Calculated properties

Compound & Space group & Functional & Result \\
\hline
Ga$_{3}$SiCPN$_{2}$ & Pm & r2SCAN meta-GGA & polycrystalline P-wave velocity 7.672 km s⁻¹; transverse wave speed c$_{T}$ in a polycrystalline solid 4.498 km s⁻¹; Debye temperature from elastic constants 632.5 K \\
ordered Mg$_{0.5}$Zn$_{0.5}$Si$_{0.5}$Ge$_{0.5}$P$_{2}$ & I-4 & SCAN+rVV10 & mean atomic volume 20.2 Å³/atom \\